Simulation summary

Sr<sub>2</sub>MgAs<sub>2</sub> (#36)
functional: r2SCAN+rVV10
Pugh ratio (K/G): 1.56
longitudinal speed of sound: 4.48 km/s
shear sound velocity: 2.64 km/s
average sound velocity: 2.92 km/s
Debye temperature (Θ<sub>D</sub>): 285 K
minimal lattice thermal conductivity (k<sub>min</sub>): 0.58 W/m-K